First-principles data

PET-MAD-S 1.6+D3(BJ) (machine-learned potential) predicts that Mg4HgS2Se3 [R3m] (+1.2% [11-20]/[0001] shear strain) has an E_strain of 0.239 meV/atom and a stress in shear of 0.222 GPa.

r2SCAN predicts that BeCN2 [I-4m2] (+4.5% biaxial strain in the (001) plane) has an E_strain of 20.10 meV/atom and a mean biaxial stress (tension positive) of 7.348 GPa.

MACE-MPA-0 (machine-learned potential) predicts that TaPt5 [C2/m] (+3% biaxial strain parallel to (001)) has an E_strain of 28.86 meV/atom and a mean biaxial stress (tension positive) of 9.305 GPa.

PET-OMat-S (machine-learned potential) predicts that Sr2CdAsSb [Cmc21] (+1.5% biaxial strain in the (010) plane) has an E_strain of 3.223 meV/atom and a mean biaxial stress (tension positive) of 1.033 GPa.

r²SCAN+D3(BJ) gives Cu2TeBr6 [R-3] ([1-100] axis strained uniaxially by +1.2%) an E_strain of 0.384 meV/atom and a σ_uniaxial (tensile > 0) of 0.360 GPa.

Tersoff (force field) gives GaN [R3m] (+1.6% biaxial strain parallel to (0001)) an E_strain of 7.502 meV/atom and a mean biaxial stress (tension positive) of 6.440 GPa.

PBEsol gives CaBi [P63/mmc] (-1.6% biaxial strain in the (0001) plane) (remark: doubtful) an E_strain of 4.559 meV/atom.

TM gives CdMgSTe [Pmm2] (-2.25% biaxial strain parallel to (100)) an E_strain of 6.116 meV/atom and a mean biaxial stress (tension positive) of -1.446 GPa.

r2SCAN gives AlBP2 [P-4m2] (+1% biaxial strain in the (001) plane) an E_strain of 2.110 meV/atom and a mean biaxial stress (tension positive) of 2.147 GPa.

PBEsol predicts that LiScPtSn [F-43m] (+1% biaxial strain parallel to (001)) has an E_strain of 1.498 meV/atom and a mean biaxial stress (tension positive) of 1.471 GPa.

TM predicts that rhombohedral perovskite BiAlO3 ((11-20) biaxial strain, ε∥ = +2.4%, ε⊥ = 0) has an E_strain of 11.77 meV/atom and a mean biaxial stress (tension positive) of 7.130 GPa.

PBEsol gives AgHg2GaTe4 [I-42m] (-1.2% biaxial strain parallel to (001)) an E_strain of 1.244 meV/atom and a mean biaxial stress (tension positive) of -0.534 GPa.